Calculated properties

According to LDA, cubic YRhTe (F-43m) has an electron effective mass m* of 0.17 m₀.